First-principles data

According to HSE06, cubic Nb4Co4Si3Ge (P-43m) has a volume of 14.5 Å³/atom.